DFT results

Task: estimate the r2SCAN result for La2NiZn in Fm-3m (keeping the Y2NiZn lattice).
Answer: average nearest-neighbor distance 3.001 Å and average of the 8 shortest interatomic distances from the La site 3.001 Å

Q: What does HSE06 give for Mg2Y in P6/mmm?
A: The DOS near E_F (about ±0.2 eV) is 0.824 states/eV per atom, the average Fermi velocity is 4.672 10⁵ m/s, the Voigt–Reuss–Hill shear modulus is 26.67 GPa, the Young's modulus (Voigt–Reuss–Hill average) is 65.19 GPa, the elastic modulus C11 is 92.92 GPa and the elastic modulus C12 is 16.91 GPa.

Task: estimate the r2SCAN+D3(BJ) result for Cs2Sr2PAs in P4mm.
Answer: cell volume per atom 39.3 Å^3/atom

Q: What does rev-vdW-DF2 give for O1-nickel dioxide (under uniaxial strain of +0.75% in the [1-100] direction) (remark: without LO-TO splitting)?
A: The ω_max(Γ) is 631 1/cm.

Task: estimate the HSE06 result for Ag4S3 in I4_1/amd.
Answer: calculated energy gap 0.00 eV

Task: estimate the r2SCAN+rVV10 result for ZrReS2Te2 in P3m1 (remark: without LO-TO splitting).
Answer: ω_max(Γ) 357 1/cm

Q: What does r2SCAN give for CdY4Se7 in Cm (keeping the MgY4Se7 lattice) (remark: without LO-TO splitting)?
A: The ω_max(Γ) is 227 1/cm.

Task: estimate the MACE-MPA-0 (machine-learned potential) result for LiYPtSi in F-43m.
Answer: Voigt–Reuss–Hill shear modulus 33.91 GPa, Young's modulus (Voigt–Reuss–Hill average) 92.55 GPa, elastic modulus C11 152.2 GPa, elastic modulus C12 94.72 GPa, elastic modulus C44 37.89 GPa and ν_H 0.364